According to RPBE on rescaled r2SCAN geometries, an added chlorine atom in amorphous WSi$_{2}$ (in one cell, at the most stable site, with nearby atoms W 2.40, W 2.47, Si 2.81 Å away, without zero-point energy) (remark: not checked against measurements; the glass itself settled at a site, which makes this unsure; a site's energy may be too low, if the glass itself settled; a most stable site has a host atom moved to another place, and a lower one may have been missed; a learned potential made the glass) has an energy change per atom on dissolving from Cl$_{2}$ gas into the most stable site of 1.41 eV.

At the ωB97M-V/SMD//B3LYP-D4 level, the first intermediate in the aqueous cleavage of the Si-O bond of Si(NH2)2(OH)-OSiH3 (a cluster model of silicon oxynitride) by acid hydrolysis with H3O⁺ (3 further explicit waters, etchant at 1 mol/L, associative path; at this point: adduct) shows a Wiberg bond order (WBO) of the silicon–oxygen bond to the leaving group of 0.68, an IAO-derived charge of the silicon center of 1.82 e and a charge of the departing O atom in the intrinsic atomic orbital basis of -1.02 e.

At the r2SCAN level, substitutional Ru on the Nb site in amorphous NbN (site-averaged) (remark: not checked against measurements; a learned potential made the glass; sites were chosen for an easy hop of the host's atom) shows an E$_{bind}$ to an adjacent Nb vacancy (> 0 for attraction) of -0.13 eV.

At the ωB97M-V//ωB97X-D3(BJ) level, gaseous InMe(CF3) (name: methyl(trifluoromethyl)indium) shows a proportion of In 5p character in the vertically ionised molecular orbital of 35 %, a proportion of In 5s character in the vertically ionised molecular orbital of 28 %, a proportion of C 2p character in the vertically ionised molecular orbital of 18 %, a proportion of C 2s character in the vertically ionised molecular orbital of 5 %, a proportion of F 2p character in the vertically ionised molecular orbital of 4 % and a fraction of the vertically ionized orbital outside the occupied free-atom shells of 8 %.

According to optB88-vdW//rev-vdW-DF2, the reaction Ru(cymene)(tmm)* → Ru(cymene)* + tmm* on Ru(0001) (cymene: p-cymene, tmm: trimethylenemethane) (remark: this method puts whole depositions too far uphill) has a reaction energy at infinite separation of the adsorbed species of -3.09 eV.

At the rev-vdW-DF2 level, the reaction Ti(CH3)Cl3* + AlCl3* → Ti(CH3)Cl2* + AlCl4* on Al-terminated γ-TiAl(110) (remark: this method missed its lab check; further bonds break past the saddle; the top lies below the separated reactants or products) shows an E$_{a}$ relative to separately adsorbed reactants of 0.72 eV.

At the r2SCAN+rVV10 level, Al(tBu)3 adsorbed on bare Cu(111) (adsorbed without dissociation, 0.67/nm²) shows a surface preparation energy (distortion to the adsorption geometry) of 0.01 eV, an adsorbate strain energy (distortion/interaction analysis) of 0.22 eV, an adsorbate-surface interaction energy E$_{int}$ at the adsorbed geometry of -1.40 eV and a nonlocal dispersion component of E$_{ads}$ of -0.87 eV.

According to r2SCAN+rVV10, a freestanding (001)-oriented monoclinic HfO$_{2}$ (P21/c) thin film with a thickness of 6 cation layers (both in-plane lattice parameters strained by -1.5%, bare faces) (remark: not checked against measurements) has a surface energy (mean of both faces, relative to the equally strained crystal) of 1.97 J m⁻², an excess energy over the strain-free bulk monoclinic polymorph (P21/c) of 545.7 meV per cation, an E$_{rel}$ of the parent bulk at equal strain (ref. unstrained bulk m-phase, P21/c) of 22.7 meV per cation and an absolute vacuum-level difference between the two surfaces of 0.00 eV.

At the r2SCAN+rVV10 level, an F atom (bonded to Ga; accepting an H bond from O; one of 3 alike) of intact adsorbed GaF3 on hydroxyl-covered (0001) face of alpha-Al$_{2}$O$_{3}$ bearing 15.3 bridged OH groups per square nanometre (surface coverage 0.73 nm⁻²) shows a r(F-Ga) of 1.76 angstrom, a d(H···A) of the H-bond accepted from O of 2.20 angstrom and a vertical position with respect to the top non-H surface atom prior to adsorption of 2.4 angstrom.

At the binary-encounter-Bethe (BEB) theory on Hartree-Fock orbitals with an ωB97M-V threshold level, gaseous TaMeCl (name: chloro(methyl)tantalum) (remark: not checked against measurements; Hartree-Fock's electronic state may differ from DFT's; a ground state's spin is unsure) shows a total ionization cross section at an incident electron energy of 8 eV of 0.0924 Å², a total ionization cross section at an incident electron energy of 10 eV of 0.553 Å², a total ionization cross section at an incident electron energy of 12 eV of 1.24 Å², a total ionization cross section at an incident electron energy of 15 eV of 2.79 Å², a total ionization cross section at an incident electron energy of 20 eV of 5.69 Å² and a total ionization cross section at an incident electron energy of 30 eV of 9.10 Å².

At the LDA level, Ca-substituted m-phase ZrO$_{2}$ (P21/c) with a Ca cation fraction of 3.12% and a compensating O-vacancy fraction of 1.56% (film constrained in plane to the (111) net of the polar phase, biaxially strained by +2%, own lowest-energy orientation, alloy modeled by one Zr$_{31}$CaO$_{63}$ SQS) (remark: not checked against measurements) shows a ΔE relative to the polar Pca2_1 film of -9.4 meV per formula unit.

According to HSE06, As on Si's site next to P on Si's site in alpha-quartz SiO2 (P3221) (charge +1, spin 1/2, about C1 symmetry, nucleus: O with 1 Si at 1.65 Å and 1 As at 1.72 Å, 1.72 Å from the atom with the most spin) (remark: this charge is never the stable one) has a spin-up minus spin-down p occupation in the atom's PAW sphere of 0.038 electrons.